Calculated properties

YCrO3 (yttrium chromite) (No. 62) by r²SCAN+U → bulk modulus 207 GPa; vs measured: bulk modulus = 208 GPa (GdFeO3-type perovskite, isothermal, from high-pressure compression)